Calculated properties

When LiBi2NbO6 (R3) is calculated with DFT-PBEsol, the calculated smallest direct gap is 3.068 eV. We ran DFT-PBEsol on MnV2Ti (Fm-3m) (lattice parameters set to TiV2Mo values) and found that its net moment is 0.06 μB per atom. We ran r2SCAN+D3(BJ) on La2GeBr2 (P-3m1) and found that its volume is 33.3 Å³ per atom. When ordered PbS0.5Te0.5 (Amm2) is calculated with B3LYP, the calculated smallest direct gap is 1.542 eV. When Ni2CoCuIn8 (P422) is calculated with DFT-PBEsol, the density of states within about 0.4 eV of the Fermi level is 0.573 states/eV per atom. We ran DFT-PBEsol on CoHfGe2 (P4/nmm) and found that its density of states within about 0.2 eV of the Fermi level is 0.524 states/eV per atom, its shear modulus (Hill average) is 84.53 GPa, its Young's modulus (Hill average) is 212.3 GPa, its elastic constant C11 is 235.5 GPa, its elastic constant C12 is 100.3 GPa and its elastic constant C13 is 108.9 GPa. When Mo5NbTiTa (I4mm) is calculated with hybrid DFT (HSE06), the volume is 15.9 Å³ per atom. When WSiC2 (R3m) is calculated with DFT-PBEsol, the volume is 11.5 Å³ per atom. When Rb3CrTe4 (I-43m) (-1% biaxial strain in the (001) plane) is calculated with hybrid DFT (HSE06), the largest spin moment on one atom is 2.930 μB. We ran DFT-PBEsol on Mn2Np (Fd-3m) (remark: doubtful) and found that its density is 14.55 g/cm³, its mean distance to the nearest neighbour is 2.549 Å, its lattice constant a is 6.816 Å and its mean distance from the Mn site to its 6 nearest neighbours is 2.410 Å. When Au2In3Cu2 (C2/m) is calculated with hybrid DFT (HSE06), the calculated band gap is 0.00 eV. We ran DFT-PBEsol on Ca4H6BrCl (C2/m) (-1.5% uniaxial strain along [010]) and found that its hole mass (harmonic mean over directions) is 0.205 m_e, its energy relative to the unstrained cell is 0.934 meV/atom and its uniaxial stress, positive in tension is -1.158 GPa. We ran hybrid DFT (HSE06) on SnIn7Au4Rh2 (Pm) and found that its calculated band gap is 0.00 eV. When Al4AgMgBa2 (C2/m) (uniaxial strain ε = -1.6% along [010]) is calculated with DFT (r2SCAN) (remark: doubtful: the k-mesh, or the interpolation on it, may be too coarse), the shortest distance from Ag to its first shell of neighbours is 2.646 Å and the longest distance from Ag to its first shell of neighbours is 2.649 Å. When SnPb4Se3Te2 (R3m) is calculated with DFT-PBEsol, the volume is 29.9 Å³ per atom. We ran BEEF-vdW on WSrF6 (Fm-3m) (initially in the Fm-3m phase) and found that its energy relative to the P312 structure is -4.81 meV/atom.